Computed values

formula & space group & theory & energy separation between the two highest valence bands [eV] \\
\hline
dilanthanum trisulfide (La$_2$S$_3$) & C2/m, No. 12 & r²SCAN+rVV10 & 0.07 \\
SrBe$_2$F$_6$ & C2/c, No. 15 & r2SCAN meta-GGA & 0.00 \\
Rb$_2$SeBr$_4$Cl$_2$ & I4/mmm, No. 139 & r²SCAN+rVV10 & 0.21 \\
Rb2YBiO4 & P2/m & r2SCAN meta-GGA & 1.59 \\
K$_4$(H$_2$P$_2$O$_7$)$_2$·H$_2$O & C2/c, No. 15 & r2SCAN meta-GGA & 0.00 \\
SrPtP$_2$O$_7$ & Imma, No. 74 & r2SCAN meta-GGA & 1.49 \\
Re4Ge7 & P-4c2 & r2SCAN meta-GGA & 0.00 \\
CsRbTiTe3 & C2/m & r²SCAN+rVV10 & 0.09 \\